{"formula": "FePdCl4", "sg": "I-4", "case": "neutral missing Cl atom (v_Cl), 24-atom cell", "xc": "DFT-r2SCAN", "mean radial displacement of the defect's first coordination shell (positive outward) [Å]": 0.628, "maximum host-atom displacement Δr_max [Å]": 1.246}
{"formula": "Al2Cu2Ag", "sg": "P4/mbm", "case": "neutral missing Cu atom (v_Cu), 40-atom cell", "xc": "DFT-r2SCAN", "mean radial displacement of the defect's first coordination shell (positive outward) [Å]": -0.059, "maximum host-atom displacement Δr_max [Å]": 0.199}
{"formula": "Na2CS3", "sg": "C2/c", "case": "neutral antisite S on the C sublattice (S_C), 36-atom cell", "xc": "DFT-r2SCAN", "mean radial displacement of the defect's first coordination shell (positive outward) [Å]": 0.196, "maximum host-atom displacement Δr_max [Å]": 0.370}
{"formula": "W2TaCN2", "sg": "P3m1", "case": "neutral missing N atom (v_N) (next to 3 Ta and 3 W), 24-atom cell", "xc": "DFT-r2SCAN", "mean radial displacement of the defect's first coordination shell (positive outward) [Å]": -0.011, "maximum host-atom displacement Δr_max [Å]": 0.053}
{"formula": "Au6Mg", "sg": "P4/mmm", "case": "neutral missing Au atom (v_Au) (12-fold site), 28-atom cell", "xc": "DFT-r2SCAN", "mean radial displacement of the defect's first coordination shell (positive outward) [Å]": -0.065, "maximum host-atom displacement Δr_max [Å]": 0.117}
{"formula": "Pt2BaAs2", "sg": "I4/mmm", "case": "neutral antisite As on the Pt sublattice (As_Pt) (4-fold site), 30-atom cell", "xc": "DFT-r2SCAN", "mean radial displacement of the defect's first coordination shell (positive outward) [Å]": 0.263, "maximum host-atom displacement Δr_max [Å]": 0.310}
{"formula": "AgY3Ca3S8", "sg": "R-3m", "case": "neutral missing S atom (v_S) (6-fold site), 30-atom cell", "xc": "DFT-HSE06", "mean radial displacement of the defect's first coordination shell (positive outward) [Å]": -0.030, "maximum host-atom displacement Δr_max [Å]": 0.038}
{"formula": "Sn5NiY3", "sg": "P31m", "case": "neutral missing Sn atom (v_Sn) (10-fold site), 27-atom cell", "xc": "DFT-r2SCAN", "mean radial displacement of the defect's first coordination shell (positive outward) [Å]": -0.052}
{"formula": "SnTaTi2", "sg": "P4_2/mmc", "case": "neutral missing Ti atom (v_Ti), 32-atom cell", "xc": "DFT-r2SCAN", "mean radial displacement of the defect's first coordination shell (positive outward) [Å]": 0.009, "maximum host-atom displacement Δr_max [Å]": 0.201}
{"formula": "BaH4O2Br2", "sg": "C2/c", "case": "neutral missing H atom (v_H) (site 1 of 2), 36-atom cell", "xc": "DFT-HSE06", "mean radial displacement of the defect's first coordination shell (positive outward) [Å]": 0.757, "maximum host-atom displacement Δr_max [Å]": 0.779}
{"formula": "Pt2FeTa", "sg": "I4/mmm", "case": "neutral antisite Ta on the Pt sublattice (Ta_Pt), 36-atom cell", "xc": "DFT-r2SCAN", "mean radial displacement of the defect's first coordination shell (positive outward) [Å]": 0.021, "maximum host-atom displacement Δr_max [Å]": 0.060}
{"formula": "HfCoGe", "sg": "P4/nmm", "case": "neutral Co vacancy, 24-atom cell", "xc": "DFT-r2SCAN", "mean radial displacement of the defect's first coordination shell (positive outward) [Å]": -0.025, "maximum host-atom displacement Δr_max [Å]": 0.138}
{"formula": "Zr2VSi2", "sg": "P4/mbm", "case": "neutral V-on-Si antisite, 30-atom cell", "xc": "DFT-r2SCAN", "mean radial displacement of the defect's first coordination shell (positive outward) [Å]": -0.004, "maximum host-atom displacement Δr_max [Å]": 0.048}
{"formula": "Sc4In2AlN7", "sg": "Cm", "case": "neutral N vacancy (site 7 of 7), 42-atom cell", "xc": "DFT-r2SCAN", "mean radial displacement of the defect's first coordination shell (positive outward) [Å]": 0.055, "maximum host-atom displacement Δr_max [Å]": 0.249}
{"formula": "HgMgI2", "sg": "P6_3/mmc", "case": "neutral missing Hg atom (v_Hg), 32-atom cell", "xc": "DFT-HSE06", "mean radial displacement of the defect's first coordination shell (positive outward) [Å]": 0.008, "maximum host-atom displacement Δr_max [Å]": 0.294}
{"formula": "Ge4Si", "sg": "I4_1/amd", "case": "neutral missing Ge atom (v_Ge) (next to 4 Ge), 50-atom cell", "xc": "DFT-r2SCAN", "mean radial displacement of the defect's first coordination shell (positive outward) [Å]": -0.274, "maximum host-atom displacement Δr_max [Å]": 0.373}
{"formula": "GaNiFeNb", "sg": "F-43m", "case": "neutral antisite Nb on the Fe sublattice (Nb_Fe), 32-atom cell", "xc": "DFT-PBEsol", "remark": "doubtful", "mean radial displacement of the defect's first coordination shell (positive outward) [Å]": 0.081, "maximum host-atom displacement Δr_max [Å]": 0.097}
{"formula": "SnAg2Se3", "sg": "Cm", "case": "neutral missing Se atom (v_Se) (next to 3 Ag and 1 Sn), 36-atom cell", "xc": "DFT-r2SCAN", "mean radial displacement of the defect's first coordination shell (positive outward) [Å]": 0.129, "maximum host-atom displacement Δr_max [Å]": 0.886}
{"formula": "Ti2TaFe", "sg": "P4/mmm", "case": "neutral Ta-on-Fe antisite, 32-atom cell", "xc": "DFT-r2SCAN", "mean radial displacement of the defect's first coordination shell (positive outward) [Å]": 0.069, "maximum host-atom displacement Δr_max [Å]": 0.072}
{"formula": "YPt3Ni2", "sg": "P6/mmm", "case": "neutral Ni vacancy, 36-atom cell", "xc": "DFT-r2SCAN", "mean radial displacement of the defect's first coordination shell (positive outward) [Å]": -0.031, "maximum host-atom displacement Δr_max [Å]": 0.103}
{"formula": "InAuPtSr", "sg": "R3m", "case": "neutral antisite Pt on the In sublattice (Pt_In), 32-atom cell", "xc": "DFT-r2SCAN", "mean radial displacement of the defect's first coordination shell (positive outward) [Å]": -0.037, "maximum host-atom displacement Δr_max [Å]": 0.145}
{"formula": "Pt4TiS10", "sg": "P-3m1", "case": "neutral missing Pt atom (v_Pt) (site 2 of 2), 45-atom cell", "xc": "r2SCAN+D3(BJ)", "mean radial displacement of the defect's first coordination shell (positive outward) [Å]": 0.077, "maximum host-atom displacement Δr_max [Å]": 0.463}
{"formula": "ZnLa2O2", "sg": "I4/mmm", "case": "neutral missing Zn atom (v_Zn), 25-atom cell", "xc": "DFT-r2SCAN", "mean radial displacement of the defect's first coordination shell (positive outward) [Å]": 0.003, "maximum host-atom displacement Δr_max [Å]": 0.075}
{"formula": "Sn2InAg7Au2", "sg": "P3m1", "case": "neutral missing Au atom (v_Au) (next to 6 Ag and 6 Au), 48-atom cell", "xc": "DFT-r2SCAN", "mean radial displacement of the defect's first coordination shell (positive outward) [Å]": -0.053, "maximum host-atom displacement Δr_max [Å]": 0.170}